DFT results

bare TiN (100) substrate, surface Ti atom (bonded to 5 N, and to Br of the adsorbate; 0.1 Å above the adsorbate-free surface's top heavy atom; one of 2 alike) beside reacted Br2 (split into 2 × Br (on Ti)), coverage 0.86 per nm² by RPBE ΔSCF on r²SCAN+rVV10 geometries (remark: its lab check passed, but had no case like this; other products may be lower) → Ti 2p3/2 core-level shift with respect to the substrate line 0.40 eV